Computed values

Fd-3m diamond containing 5.5×10²¹ cm⁻³ of substitutional As (3.12% of all C sites) (periodic dopants in charge state q = 0, undoped lattice parameters from r2SCAN, w/o SOC) was studied in TASK on r2SCAN geometries (remark: the same calculation in HSE06 missed its lab check; the Fermi level is uncertain), where its EF − EV equals 4.583 eV.
Within r2SCAN+rVV10, SiMe3(NMe2) adsorbed on GaN(10-10), with one NH2 on each top Ga and one H on each top N (molecularly adsorbed at 1.01 per nm²) is found to have a shortest hydrogen bond donated by surface N-H groups, H···N distance of 2.25 Å.
Within HSE06, Hf-site Ca paired with O-site C in monoclinic hafnium oxide (charge 0, spin 1, on the O site with 3 Hf at a mean 2.08 Å, about C1 symmetry, nucleus: Ca with 6 O at 2.16 to 2.36 Å and 1 C at 2.42 Å, part of the defect, 2.42 Å from the atom with the most spin) (remark: the isotropic part lacks core polarization) is found to have a ⁴³Ca principal hyperfine constant A1 (smallest in magnitude) of 1.21 MHz, a Ca-43 hyperfine principal value with the intermediate modulus of 1.54 MHz and a principal ⁴³Ca hyperfine coupling largest in magnitude of -2.14 MHz.
An O atom (bonded to 2 Zr at 2.06 to 2.49 Å and 2 Hf at 2.16 to 2.23 Å; 2.3 Å from the defect's centre; 4.3 Å into the orthorhombic Hf0.5Zr0.5O2 from the electrode's outer plane that the polarization points towards) at an O vacancy (2.1 Å into the orthorhombic Hf0.5Zr0.5O2 from the electrode's outer plane that the polarization points towards) in a stack of W(001)/o-Hf0.5Zr0.5O2/W(001) heterostructure with excess O at an areal density of 6.0 nm⁻² was studied in r²SCAN (remark: one small model of the interface; the stack has a lower, rebuilt form), where its Bader atomic charge QB(O) in the electronic ground state equals -1.39 e and its electron gain on the core-hole atom in bands within about 1 eV of the Fermi level equals 0.00.
Os migration by the vacancy mechanism in TiSi (Pnma) (on Ti's site, paired with a vacancy of Ti, axes b < c < a) was studied in RPBE on r2SCAN geometries (remark: not checked against measurements), where its solute–vacancy binding energy (positive = attractive) equals 0.50 eV.
Within RPBE ΔSCF on r2SCAN+rVV10 geometries, an S atom (bonded to 4 W of the surface) of reacted SF4 (split into S (on W) and 4 × F (on W)) on adsorbate-free W(110) (adsorbate coverage of 0.88 per nm²) (remark: its lab check passed, but had no case like this; other products may be lower) is found to have a S 2p3/2 binding energy (referenced to the Fermi level, calibrated to one measured line) of 161.98 eV.
The reaction O-H* + ZrCp(NMe2)3 → O-Zr(NMe2)3* + CpH (first ligand exchange) on (101) face of α-cristobalite (SiO2) bearing 4.9 single silanols (≡Si–OH) per square nanometre (computational cell spanning 1.63 nm^2) was studied in rev-vdW-DF2//r2SCAN+rVV10 (remark: not checked against measurements; includes a rearrangement after desorption; other bonds change too), where its energy cost of releasing the product molecule from the surface into the gas phase equals -0.41 eV.
the gas-phase ion-pair formation e⁻ + TaO(OH)(OtBu)2 → Ta(OH)(OtBu)2⁺ + O⁻ + e⁻ was studied in r2SCAN-D4//ωB97X-D3(BJ) (remark: not checked against measurements), where its thermochemical threshold Eth(0 K) equals 12.12 eV.
An As monovacancy paired with Ga-site Be in cubic gallium arsenide (charge -1, spin 1/2, about Cs symmetry, nucleus: Ga with 3 As at 2.51 to 2.64 Å and 1 Ga at 2.85 Å, 3.55 Å from the atom with the most spin, mean of 2 alike) was studied in r2SCAN on HSE06 geometries (remark: this charge is never the stable one), where its local spin population from Voronoi analysis equals 0.040 electrons.
An O atom (bonded to 4 In; 3.02 Å from the defect) at an O vacancy (charge +2; the missing O was bonded to 2 In and 1 Zn; nearest metals Zn at 2.3 Å, In at 2.5 Å, In at 2.9 Å, Zn at 3.2 Å and In at 3.2 Å) in amorphous ternary oxide containing indium and zinc in a mole ratio of 5 to 1 was studied in r²SCAN (remark: not checked against measurements; a learned potential made the glass; without the cell's charged background, about 0.2 eV higher per unit of positive charge; with the core hole its sign may differ), where its O 1s XPS binding energy shift (initial-state approximation) referenced to the mean of all O sites in the defect-free film equals 0.68 eV and its initial-state contribution to the O 1s binding energy shift, referenced to the same atom with no defect present equals 0.11 eV.
Within PBEsol ΔSCF on r2SCAN+rVV10 geometries, a surface Al atom (bonded to 9 Al, and to O of the adsorbate; 0.2 Å above the adsorbate-free surface's top heavy atom) beside intact adsorbed Si(OEt)4 on adsorbate-free Al(111) (adsorbate coverage of 0.91 per nm²) (remark: its lab check passed, but had no case like this) is found to have an Al 2p3/2 binding energy (referenced to the Fermi level, calibrated to one measured line) of 73.07 eV and a binding energy offset of the aluminum 2p3/2 photoemission peak from the substrate's own peak of 0.43 eV.
Within r2SCAN on r2SCAN+rVV10 geometries, a Cl atom (bonded to Si, and to Ge of the surface) of intact adsorbed Si2Cl6 on adsorbate-free Ge(100) with buckled Ge-Ge dimers in a p(2×2) arrangement (adsorbate coverage of 0.78 per nm²) (remark: at best metastable, as a reacted form is lower) is found to have a Bader effective charge of chlorine in the ground state of -0.67 e, a net Bader charge of the core-ionized chlorine atom, core-hole charge included of -0.05 e and a Bader electrons gained by the adsorbate upon core-hole creation (overestimates the charge transfer) of 0.28.
adsorbed (CH3)3CNH2 on the rhodium (111) surface already bearing 1.9 methylcyclopentadienyl groups per square nanometer (periodic surface cell of 1.57 square nanometres) was studied in r2SCAN+rVV10//rev-vdW-DF2 (remark: the same calculation in rev-vdW-DF2 missed its lab check on clean surfaces; the slab's lower magnetic state isn't used), where its adsorption energy E_ads (negative = bound) equals -1.44 eV.
the reaction Ni(iPr-dad)2* → Ni(iPr-dad)* + iPr-dad* on Ni/Si-terminated NiSi(111) precovered with 7.8 Ni per nm² (1.54 nm² cell, iPr-dad: 1,4-diisopropyl-1,4-diazabutadiene) was studied in harmonic transition-state theory on RPBE//rev-vdW-DF2 (remark: DFT didn't follow the whole path; may be too fast, as any rise to the separated fragments isn't counted), where its log10 of the rate constant of the forward reaction in s⁻¹ at 200 °C equals 1.0, its log10 of the rate constant of the forward reaction in s⁻¹ at 300 °C equals 3.3, its log10 of the rate constant of the forward reaction in s⁻¹ at 400 °C equals 4.9 and its base-10 logarithm of the reactive sticking coefficient at 300 °C equals -15.2.
Within optB88-vdW//rev-vdW-DF2, Al(CH3CH(CH2)CH3)2* → Al(CH3CH(CH2)CH3)* + CH3CH(CH2)CH3* at the Al-terminated Ni2Al3 (10-11) surface (remark: the same calculation in rev-vdW-DF2 missed its lab check; the saddle has no imaginary mode on a rigid slab) is found to have an Ea from the adsorbed reactant of 0.11 eV.
Within DD-RSH-CAM, interstitial Fe in ceria (CeO2) (Fm-3m) (remark: a lower state may be missing; this method missed its lab check on levels) is found to have a ZPL position for electron capture by a center of charge +3 of 2.61 eV, a lattice reorganization energy λ (e⁻ capture, initial q = +3) of 1.00 eV, an average phonon energy for electron capture in charge state +3 of 60 meV, a classical barrier for nonradiative electron capture in the +3 charge state of 0.65 eV, an Eem (radiative e⁻ capture, initial charge +3) of 1.61 eV and a 300 K emission peak width (FWHM) for capture of a CBM electron by the +3 charge state of 0.64 eV.
The reaction Hf-O + H2 → Hf-H + H-O of one molecule with one Hf-O bond in amorphous-phase Hf2Si2O5N2 (at one 2.11 Å bond picked for a low product, with the attacked Hf bonded to 4 O and 2 N, and the leaving O to 3 Hf at angles of 91° and 122° to the bond) was studied in transition-state theory on r2SCAN+rVV10 (remark: not checked against measurements; a learned potential made the glass; no tunnelling or back reaction), where its common logarithm of the preexponential factor A in s⁻¹ (T = 25 °C, zero-point contribution included) equals 13.9, its common logarithm of the preexponential factor A in s⁻¹ (T = 400 °C, zero-point contribution included) equals 13.4 and its common logarithm of the preexponential factor A in s⁻¹ (T = 900 °C, zero-point contribution included) equals 13.2.
Within r²SCAN, Re_{i} migration in ruthenium monosilicide (RuSi) (Pm-3m) is found to have a QTAIM charge of Re in the ground-state configuration of -0.60 e, a magnetic moment of Re in the lowest-energy state of 0 μB, a ground-state relaxation volume of 28.2 Å³, a minimum Re-Si distance in the ground state of 2.54 Å and a minimum Re-Ru distance in the ground state of 2.96 Å.
Si-site vanadium in β-silicon nitride (P63/m) (charge -1, spin 1, about Cs symmetry, nucleus: N with 2 Si at 1.68 Å and 1 V at 1.88 Å, 1.88 Å from the atom with the most spin) was studied in HSE06, where its local p-channel spin population (PAW-sphere projection) equals -0.014 electrons.
A B atom (in BCl2; bonded to 2 Cl, and to 3 Ta of the surface) of the adsorbed product of the step BCl3 → BCl2* + Cl* on adsorbate-free Ta(110) (adsorbate coverage of 0.81 per nm²) was studied in RPBE ΔSCF on r2SCAN+rVV10 geometries (remark: not checked against measurements; the product may have lower forms), where its shift in B 1s core ionisation energy (binding energy plus adsorbate-free surface work function) relative to boron attached to 3 Cl in BCl3 gas equals -5.46 eV.
Within harmonic transition-state theory on optB88-vdW//rev-vdW-DF2, *CH3CH(CH3)OH → *CH3C(CH3)OH + *H on Ru(0001) predosed with oxygen to 9.8 atoms nm⁻² (periodic surface cell of 1.02 square nanometres) (remark: the same calculation in rev-vdW-DF2 missed its lab check on clean surfaces' barriers; the barrier may be too high, as the path starts above the reactants' lowest state; the barrier may be too low, as DFT didn't follow the whole path; may be too fast, as any rise to the separated fragments isn't counted) is found to have a log10 of the rate constant of the forward reaction in s⁻¹ at 200 °C of -3.0, a log10 of the rate constant of the forward reaction in s⁻¹ at 300 °C of -0.2, a log10 of the rate constant of the forward reaction in s⁻¹ at 400 °C of 1.8 and a log10 of the reactive sticking coefficient at 300 °C, neglecting site blocking by the layer of -5.5.
Within PBEsol, one adsorbed Ti atom on an Ag(100) substrate (remark: the same calculation in r2SCAN+rVV10 missed its lab check on barriers) is found to have a surface migration energy by the hopping mechanism, easiest direction of 0.690 eV and an Ea for exchange with a surface atom of 0.528 eV.
the gas-phase protolysis MnCp2 + HCOOH → Mn(HCOO)Cp + CpH was studied in transition-state theory with Eckart tunneling on ωB97M-V//ωB97X-D3(BJ) (remark: this method missed its lab check on rates; a ground state's spin is unsure), where its log10 of the per-collision reaction probability at 100 °C in the high-pressure limit equals -5.2, its log10 of the per-collision reaction probability at 200 °C in the high-pressure limit equals -5.2, its log10 of the per-collision reaction probability at 300 °C in the high-pressure limit equals -5.2 and its log10 of the per-collision reaction probability at 400 °C in the high-pressure limit equals -5.1.
Within RPBE on r2SCAN geometries, vacancy-assisted Cr migration in tantalum diboride (TaB2) (P6/mmm) (on the Ta sublattice, in a pair with one Ta vacancy) (remark: not checked against measurements; activation energies built on it missed their lab check) is found to have a migration barrier within the (001) plane of 5.04 eV, an upper bound on the migration barrier for three-dimensional diffusion of 7.63 eV and an energy of the highest solute–vacancy exchange transition state above the lowest-energy solute–vacancy pair of 2.64 eV.
Within PBEsol (partly with r2SCAN force constants) + T-matrix and Boltzmann transport, Fe in an interstitial position in corundum (alumina) (defect conc. 1E20/cm³, zero charge, 2 unpaired e⁻, directional avg.) (remark: the same calculation in r2SCAN missed its lab check; leaves out scattering by the defect's spin or reorientation; may not be converged in the phonon mesh) is found to have a κL (300 K, massless defect, IFC perturbation only) of 24.9 W/(m K).
Within r2SCAN+rVV10, the reaction Si-H* + LaCp3 → Si-La(C5H5)2* + CpH (ligand exchange on a hydrogen-ended surface) on Si(100)-(2×1), with one H on each dimer atom (1.18 nm² cell) is found to have a surface-normal dipole of the simulation cell at the TS minus that of the surface before reaction (positive outwards) of 0.33 e Å and an outward dipole moment change Δμ per cell after the reaction step, relative to the surface before it, excluding any gas-phase product of 0.44 e Å.
An O atom (neighbours Ga at 1.87 Å (which has 5 O), In at 2.06 Å (5 O), In at 2.13 Å (6 O); 2.66 Å from the defect) at an O vacancy holding one H (charge -1; as H on metal; the missing O was bonded to 2 Ga and 1 Zn; nearest metals Zn at 1.6 Å, Ga at 1.7 Å, Ga at 1.9 Å, Ga at 3.2 Å and Ga at 3.2 Å) in amorphous phase of In-Ga-Zn-O with 1:4:1 cation stoichiometry was studied in r²SCAN (remark: not checked against measurements; a learned potential made the glass; metals trap two of the electrons, and in HSE06 such forms are almost never as stable as charge +1; without the cell's charged background, about 0.2 eV higher per unit of positive charge; with the core hole its sign may differ), where its O 1s XPS binding energy shift (initial-state approximation) referenced to the mean of all O sites in the defect-free film equals -0.56 eV and its initial-state contribution to the O 1s binding energy shift, referenced to the same atom with no defect present equals -0.68 eV.
Within RPBE on r2SCAN geometries, vacancy-assisted In migration in Ti2AlC (P63/mmc) (on the Al sublattice, in a pair with one Al vacancy) (remark: not checked against measurements) is found to have a solute–vacancy binding energy (positive = attractive) of 0.11 eV.
Within r²SCAN, an O atom (bonded to 3 Ga; 3.70 Å from the defect) at interstitial H (charge +1; as a hydroxyl; nearest metals Ga at 2.4 Å, Ga at 2.4 Å, Ga at 2.6 Å, Zn at 2.7 Å and Zn at 3.1 Å) in amorphous ternary oxide containing gallium and zinc in a mole ratio of 5 to 1 (remark: such values missed their lab check; a learned potential made the glass; the sign means little, as η is near 1) is found to have an electric quadrupole coupling constant C_Q of the O-17 nucleus of 3.53 MHz and an asymmetry parameter of the nuclear quadrupole interaction of 0.93.
The band of the antisymmetric Sn-O stretch of O bonded to Mo and three Sn (the higher in wavenumber of 2 such; one mode per cell) at the reacting site after the step MoO2Cl2 → MoO2Cl* + Cl* on clean SnO2(110) (rutile) (slab model with a cell area of 1.3 nm²) was studied in PBEsol (remark: the product may have lower forms), where its average interatomic distance in the bonds that stretch equals 2.114 Å.
Within rev-vdW-DF2, an ordered monolayer of the carboxylic acid C7HF5O2 (R-COOH → RCOO* + ½ H2, R = pentafluorophenyl) on bare TiN(100) (3.2 molecules per nm², 2 per cell) is found to have a number of adsorbate–surface bonds averaged over the molecules of 2.5 per molecule, a mean bond length between adsorbate O and surface Ti of 2.10 Å and a d(F_mol–Ti_surf) of 2.37 Å.
A Ga atom (bonded to 4 O at 1.81 to 1.93 Å) in amorphous ternary oxide containing gallium and zinc in a mole ratio of 1 to 1 (defect-free, melt-quenched sample 3) was studied in r²SCAN (remark: such values missed their lab check; a learned potential made the glass), where its ⁷¹Ga NMR quadrupolar coupling parameter C_Q equals -13.8 MHz and its asymmetry parameter of the nuclear quadrupole interaction equals 0.85.